{"formula": "CsPd5BiS2", "sg": "I4mm", "xc": "r2SCAN+rVV10", "calculated VBM–CBM gap [eV]": 0.0}
{"formula": "HfZr3Os4", "sg": "I4/mmm", "xc": "PBEsol", "electron-phonon resistivity at 300 K [μΩ·cm]": 4}
{"formula": "LiCuF4", "sg": "I4/mcm", "xc": "r2SCAN", "formation energy from the elements [eV/atom]": -2.1}
{"formula": "CuHgSeI", "sg": "Pna21", "xc": "HSE06", "calculated VBM–CBM gap [eV]": 1.6}
{"formula": "CaGaBr3", "sg": "R3c", "xc": "optB86b-vdW", "formation energy from the elements [eV/atom]": -1.5}
{"formula": "RbTiO2(OH)", "sg": "Pm", "xc": "r2SCAN", "formation energy from the elements [eV/atom]": -2.4}
{"formula": "CaSn2F6", "sg": "P1", "xc": "r2SCAN+rVV10", "formation energy from the elements [eV/atom]": -3.1}
{"formula": "PbYCuTe2Se", "sg": "Cmcm", "xc": "r2SCAN", "atomic volume [A^3/atom]": 27}
{"formula": "diindium pentatelluride(I)", "xc": "r2SCAN+rVV10", "calculated VBM–CBM gap [eV]": 1.1}
{"formula": "Pb2TiGeO6", "sg": "I4mm", "case": "temperature: 300, bands: hse06, carriers: holes, doping: 19", "xc": "perturbation theory (r2SCAN)", "electronic dielectric constant supplied to AMSET": 5.7}
{"formula": "tetradymite-type Bi2Te2Se", "sg": "R-3m", "xc": "r2SCAN+rVV10", "wavenumber of the lowest optical phonon at the Γ point [1/cm]": 37, "ω_max(Γ) with LO–TO splitting [1/cm]": 158, "mean infrared-active phonon frequency [1/cm]": 74}
{"formula": "Rb2GeCl6", "sg": "Fm-3m", "xc": "r2SCAN+rVV10", "formation energy from the elements [eV/atom]": -1.7}
{"formula": "AcTeSe", "sg": "P4/nmm", "case": "wavelength: 1064, thickness: 10", "xc": "r2SCAN", "ΔR between polarizations at 1064 nm [points]": 72}
{"formula": "SrMg2Cd", "sg": "Cmcm", "xc": "r2SCAN", "photon-energy span of the hyperbolic band [eV]": 0.00, "CIELAB chroma C*_ab": 3, "lightness L*": 87, "redness (a*)": -2, "b*": -2, "minimum plasma frequency over polarization directions [eV]": 3.56}
{"formula": "TaSeBr2", "sg": "Cmcm", "xc": "rev-vdW-DF2", "volumetric mass density [g/cc]": 6.29, "formation energy with respect to competing phases [meV atom⁻¹]": 148, "D(E_F) [per eV per atom]": 0.37}
{"formula": "MgMnBr4", "sg": "R-3m", "xc": "r2SCAN+U+rVV10", "remark": "or more", "largest principal value of the conduction-band effective mass tensor [m0]": 50, "effective hole mass m_h* along the direction of largest mass [m0]": 50}
{"formula": "LiTlC4", "sg": "Immm", "xc": "r2SCAN+rVV10, from the optical spectrum", "ω_p,intra [eV]": 5.54}
{"formula": "Ba2CaIr4", "sg": "Immm", "xc": "r2SCAN", "atomic volume [A^3/atom]": 27}
{"formula": "trisodium vanadate", "sg": "Pmn21", "xc": "GW (G₀W₀@r2SCAN)", "calculated VBM–CBM gap [eV]": 7.0}
{"formula": "LiH", "sg": "Fm-3m", "xc": "the Bethe-Salpeter equation for an X-ray absorption spectrum (on r2SCAN's bands)", "σ_abs at the first Li K-edge XAS peak (BSE) [Mb]": 8.150}
{"formula": "LiMoO2", "sg": "P-1", "xc": "r2SCAN, harmonic", "minimum optical phonon frequency at q = 0 (r2SCAN, imaginary given as negative) [1/cm]": 208, "highest Γ-point phonon frequency without LO-TO splitting (r2SCAN) [1/cm]": 688, "lowest r2SCAN phonon frequency at zone-boundary points q = G/2 (negative if imaginary) [1/cm]": 60, "r2SCAN imaginary soft-mode frequency (most negative value, 0 if none) [1/cm]": 0, "highest lattice vibrational frequency from the r2SCAN meta-GGA [1/cm]": 761, "r²SCAN mean phonon frequency [1/cm]": 394}
{"formula": "PtGeSe", "sg": "Pca21", "case": "temperature: 300", "xc": "Boltzmann equation in PET-MAD, on a structure that the potential relaxed and DFT didn't", "MLIP-BTE ⟨κ_lat⟩ at room temperature [W/mK]": 15.87, "lattice thermal conductivity (LTC) along the highest-LTC direction, MLFF-based BTE, 300 K [W/mK]": 17.27, "lattice thermal conductivity along the least conductive direction at room temperature (BTE, machine-learned potential) [W/mK]": 13.89, "MLIP-based Boltzmann-transport lattice thermal conductivity anisotropy (highest/lowest direction) at room temperature": 1.24, "κ_L,avg (300 K, isotopically pure, BTE, MLIP) [W/mK]": 16.34, "mode-averaged relative phonon linewidth ⟨Γ/ω⟩ (MLFF + BTE, 300 K) [%]": 0.4}
{"formula": "TaNb2Te2", "sg": "I4/mmm", "xc": "r2SCAN+rVV10", "atomic volume [A^3/atom]": 22}
{"formula": "Na2NiF6", "sg": "P321", "xc": "r2SCAN", "magnetic moment per atom [μB per atom]": 0.0}
{"formula": "ThRuBi", "sg": "F-43m", "xc": "r2SCAN", "magnetic moment per atom [μB per atom]": 0.2}
{"formula": "SrAgAs", "sg": "P63/mmc", "xc": "r2SCAN", "formation energy from the elements [eV/atom]": -0.9}
{"formula": "Nb2CAs MAX phase", "sg": "P63/mmc", "xc": "r2SCAN", "α_sol (flat surface) [%]": 43, "localized surface plasmon resonance quality factor −ε_1/ε_2 at 800 nm": 0.07, "optical reflectivity at a wavelength of 800 nm [%]": 59, "visible light transmittance of a film 10 nm thick [%]": 24, "ΔR between polarizations at 800 nm [points]": 13, "median-to-maximum ratio of the plasma frequencies along the three principal axes": 0.87}
{"formula": "KIO3", "sg": "P212121", "xc": "HSE06", "calculated VBM–CBM gap [eV]": 4.3, "measured": "KIO3 (P1): optical gap 4.02 eV (single crystal, 298 K, optical absorption edge)"}
{"formula": "kyanite-type Al2GeO5", "sg": "P-1", "xc": "r2SCAN, averaged at 300 K", "mean hole effective mass m_h* [m0]": 2.88}
{"formula": "LiMgRh", "sg": "F-43m", "xc": "r2SCAN+rVV10", "volumetric mass density [g/cc]": 4.19, "formation energy with respect to competing phases [meV atom⁻¹]": 483, "cohesive energy per atom [eV/atom]": 2.90, "D(E_F) [per eV per atom]": 0.29}
{"formula": "ZrCuSiAs", "sg": "P4/nmm", "xc": "r2SCAN+rVV10", "magnetic moment per atom [μB per atom]": 0.0}
{"formula": "BaCd2P2", "sg": "P-3m1", "xc": "a fit to the RPA's screening (on r2SCAN's bands)", "range-separation parameter of the model dielectric function [Å⁻¹]": 1.24}